First-principles data

- Ni₄Sb₃Te₂ (P6₃/mmc), element: Ni: r2SCAN meta-GGA mean screening shift of Ni 2p3/2 -0.12 eV